{"compound": "oxygen adatom on Si-terminated WSi2(112) (tetragonal) bearing 12.9 preadsorbed oxygen atoms per square nanometre", "system": "surface cell area 1.24 nm²", "method": "rev-vdW-DF2", "remark": "the surface itself rearranges; the layer rearranges into a higher form than its reference, and a lower one may exist; may include a further rebuilding of the surface", "sum of net atomic Bader charges over the adsorbate [e]": -1.62, "change in surface work function after adsorption [eV]": 0.08, "highest harmonic wavenumber of the adsorbate [cm^-1]": 801}
{"compound": "Al(CH3)2 adsorbed on the Al-terminated Al3Ti(110) surface pre-covered by 6.4 I nm⁻²", "system": "surface cell area 1.4 nm²", "method": "rev-vdW-DF2", "remark": "an adsorbed state may be short-lived; the layer has a lower arrangement that the search missed", "sum of net atomic Bader charges over the adsorbate [e]": 0.74, "change in surface work function after adsorption [eV]": -0.16, "highest harmonic wavenumber of the adsorbate [cm^-1]": 3027}
{"compound": "RuCp2 adsorbed on Ge(111), with one Cl on each top Ge atom", "system": "molecular adsorption, coverage 0.80 nm⁻²", "method": "r2SCAN+rVV10", "remark": "the gap nearly closes, so it's sensitive to the cell and method", "adsorbate charge state from Bader charge analysis (net charge, electron gain negative) [e]": 0.07, "adsorbate-induced shift of the vacuum level [eV]": -0.31}
{"compound": "AlH3(N(CH3)3) adsorbed on Al-terminated RuAl(100) precovered with 5.6 Cl per nm²", "system": "surface cell area 1.07 nm²", "method": "rev-vdW-DF2", "remark": "the search may have missed a lower arrangement of the layer", "sum of net atomic Bader charges over the adsorbate [e]": -0.20, "change in surface work function after adsorption [eV]": -1.60, "highest harmonic wavenumber of the adsorbate [cm^-1]": 3066}
{"compound": "CHC(O)O on the (111) surface of platinum", "method": "rev-vdW-DF2", "sum of net atomic Bader charges over the adsorbate [e]": -0.49, "adsorption-induced work function change at a coverage of one adsorbate per 1.29 nm² [eV]": 0.58, "highest harmonic wavenumber of the adsorbate [cm^-1]": 2972}
{"compound": "Ni(Me-amd)2 adsorbed on Ni/Si-terminated NiSi(111) precovered with 1.3 Me-amd per nm²", "system": "1.54 nm² cell, Me-amd: N,N'-dimethylacetamidinate", "method": "rev-vdW-DF2", "sum of net atomic Bader charges over the adsorbate [e]": -1.46, "change in surface work function after adsorption [eV]": -0.74, "highest harmonic wavenumber of the adsorbate [cm^-1]": 3065}
{"compound": "Si2H6 adsorbed on the Si-terminated NiSi2(111) surface pre-covered by 8.7 Cl nm⁻²", "system": "surface cell area 1.15 nm²", "method": "rev-vdW-DF2", "remark": "the surface itself rearranges", "sum of net atomic Bader charges over the adsorbate [e]": 0.01, "change in surface work function after adsorption [eV]": 0.02, "highest harmonic wavenumber of the adsorbate [cm^-1]": 2171}
{"compound": "CO-precovered Mo(110) (10.7 CO per nm²) with adsorbed CH3CH(CH3)OH", "system": "surface cell area 1.12 nm²", "method": "rev-vdW-DF2", "sum of net atomic Bader charges over the adsorbate [e]": 0.11, "change in surface work function after adsorption [eV]": -0.05, "highest harmonic wavenumber of the adsorbate [cm^-1]": 3659}
{"compound": "BCl3 on GaN(0001) with Cl:top-Ga = 3:4", "system": "molecular adsorption, coverage 0.95 nm⁻²", "method": "r2SCAN+rVV10", "remark": "distant slab atoms move, so it may depend on the cell's size; the slab has an unscreened polarization field", "adsorbate charge state from Bader charge analysis (net charge, electron gain negative) [e]": 0.00, "adsorbate-induced shift of the vacuum level [eV]": 0.00}
{"compound": "SiMe4 adsorbed on Si0.5Ge0.5(100), with OH on each dimer's Si and H on its Ge, on alternate sides of the row", "system": "molecular adsorption, coverage 0.82 nm⁻²", "method": "r2SCAN+rVV10", "remark": "one random arrangement of the alloy", "adsorbate charge state from Bader charge analysis (net charge, electron gain negative) [e]": 0.02, "adsorbate-induced shift of the vacuum level [eV]": -0.12}
{"compound": "SiH3Cl adsorbed on Si-terminated tetragonal MoSi2(112) precovered with 3.6 (Cp) per nm²", "system": "surface cell area 1.65 nm²", "method": "rev-vdW-DF2", "remark": "the search may have missed a lower arrangement of the layer", "sum of net atomic Bader charges over the adsorbate [e]": -0.02, "change in surface work function after adsorption [eV]": 0.14, "highest harmonic wavenumber of the adsorbate [cm^-1]": 2203}
{"compound": "SiH(NMe2)3 adsorbed on fluorinated β-Ga2O3(010), with 2.9 terminal F and 8.7 bridging F per nm²", "system": "molecular adsorption, coverage 0.73 nm⁻²", "method": "r2SCAN+rVV10", "remark": "the surface is metastable, as it has a lower form", "adsorbate charge state from Bader charge analysis (net charge, electron gain negative) [e]": 0.51, "adsorbate-induced shift of the vacuum level [eV]": -1.33}